Computed values

compound; space group; method; remark; magnetic moment per atom [μB per atom]
KCdAs3O6; R3; DFT (r2SCAN); -; 0.00
NiPtTe2; R3m; r2SCAN+rVV10; -; 0.00
Th2Au2Al; P4/mbm; DFT (r2SCAN); -; 0.00
K2CN2; P21; DFT (r2SCAN); -; 0.00
BaSrPt2C6; P6mm; DFT (r2SCAN); -; 0.00
CuTlIn; F-43m; DFT-PBEsol; -; 0.00
Pb2InS2I; P3m1; r2SCAN+rVV10; -; 0.00
SrRhPb3; I4mm; DFT-PBEsol; -; 0.00
CsKI2; Fm-3m; r2SCAN+rVV10; -; 0.00
Ba2CdSi2; Immm; r2SCAN+rVV10; -; 0.00
Li4Ni3Zn3; P4/mmm; DFT (r2SCAN); the magnetic order is undecided; 0.03
LiScCu2Al4; I4/mmm; DFT (r2SCAN); -; 0.00